r2SCAN meta-GGA run on InRh2Sn (space group #123) finished: unscreened Drude plasma energy = 5.87 eV, lowest principal unscreened plasma frequency = 4.86 eV, first (lowest) plasmon energy = 15.97 eV, solar absorptivity of the opaque material = 44 %, visible light transmittance of a 10 nm film = 27 %, hyperbolic spectral bandwidth Δ(ħω) = 0.00 eV
r2SCAN meta-GGA run on C3O9Rb2Sr2 (space group #199) finished: principal component of the electric field gradient at the rubidium site = -1.68 ×10²¹ V/m², electric field gradient asymmetry η at the rubidium nucleus = 0.00, magnitude of the Rb quadrupole coupling constant = 5.43 MHz, highest-frequency Rb NQR line = 2.71 MHz, principal component of the electric field gradient at the strontium site = 5.86 ×10²¹ V/m², electric field gradient asymmetry η at the strontium nucleus = 0.00
r²SCAN shifted to the HSE06 gap run on CuLaS3Sn (space group #11) finished: refractive index along a* (λ = 589 nm) = 2.92, index of refraction for b-polarized light (589 nm) = 2.94, real part of the refractive index for E ∥ c at 589 nm = 2.98
r2SCAN meta-GGA run on BiGe3Pt4Sr2 (space group #115) finished: unscreened Drude plasma energy = 4.57 eV, lowest principal unscreened plasma frequency = 2.88 eV, first (lowest) plasmon energy = 13.38 eV, quasi-static Q_LSPR (−ε1/ε2) at 633 nm = 0.40, solar absorptivity of the opaque material = 38 %, visible light transmittance of a 10 nm film = 33 %